Computed values

| crystal | symmetry | functional | remark | formation energy per atom [eV/atom] |
|---|---|---|---|---|
| Sc2YAl2N5 | R-3m | PET-MAD-S 1.6+D3(BJ) (machine-learned potential) | - | -1.83 |
| GaAlP2 | R3m | DFT-PBEsol | - | -0.30 |
| MgCdGe2O4 | Pm | DFT-PBE | - | -1.40 |
| PtNi3Ge2Si2 | Pm | RPBE | doubtful: it includes the strain energy of another functional's geometry | -0.41 |